Computed values

formula & space group & case & theory & remark & result \\
\hline
InGaZnO4 & P2/m & Hf on In's site next to interstitial O, Ga and Zn ordered in rows, charge 0, spin 1/2, on the In site with 6 O at a mean 2.19 Å, about Cs symmetry, nucleus: Zn with 6 O at 2.02 to 2.26 Å, 2.07 Å from the atom with the most spin & hybrid DFT (HSE06) & this charge is never the stable one; the isotropic part lacks core polarization & isotropic hyperfine coupling constant of ⁶⁷Zn -23.0 MHz; Zn-67 anisotropic HFCC A$_{dip}$ (A∥ = A$_{iso}$ + 2A_dip) 0.72 MHz \\
RhAl & Pm-3m & slip by 1/2[1-11] on (110), under 3% tensile strain along the plane's normal, counting the work against that constant stress & DFT (r2SCAN) & not checked against measurements; the energy rises all the way to the end & unstable stacking fault energy γ$_{usf}$ with relaxation only normal to the slip plane 979 mJ/m²; position of the unstable stacking fault as a fraction of the slip vector (normal relaxation only) 1 \\
splitting of a free GeH$_2$Cl molecule into neutral GeHCl and H fragments & - & - & r²SCAN-D4//ωB97X-D3(BJ) & not checked against measurements & bond strength (BDE, 0 K) 2.04 eV \\
CHCC(C)CC(ads) → CCCC(ads) + CHC(ads) on Ru(10$\bar{1}$1) & - & - & r²SCAN+rVV10//rev-vdW-DF2 & the same calculation in rev-vdW-DF2 missed its lab check & activation energy (E$_a$) relative to the adsorbed reactant state 1.00 eV \\